r²SCAN run on amorphous InGaZnO4 of low density (5.53 g/cm³), In atom (bonded to 4 O and 1 H; to 4 O without the defect; 1.98 Å from the defect) at interstitial H (charge -1; as H on metal; nearest metals Zn at 1.6 Å, In at 2.0 Å, Zn at 3.2 Å, Zn at 3.3 Å and In at 3.7 Å) (remark: such values missed their lab check, which had only other elements; a learned potential made the glass; usually not the lowest form at this charge) finished: quadrupole coupling C_Q of ¹¹⁵In = 202 MHz, field-gradient asymmetry η = 0.79